Computed values

## SnF4(001), ligand transfer F* + TiCl4 → Cl* + TiFCl3, which hands Cl to a top Sn atom (originally bonded to 6 F; already with 2 Cl in place of as many F), 1.65 nm² cell
r²SCAN+rVV10 results
Cl-Sn separation at the saddle point (bond formed in the reaction): 2.46 angstrom
Ti-F separation at the saddle point (bond formed in the reaction): 2.14 angstrom
Ti-Cl separation at the saddle point (bond broken in the reaction): 2.93 angstrom
F–Sn distance at the saddle point, shorter of two bonds broken by the reaction: 2.03 angstrom
F–Sn distance at the saddle point, longer of two bonds broken by the reaction: 3.37 angstrom
lower-bound estimate of the imaginary harmonic frequency at the transition state: 59 cm⁻¹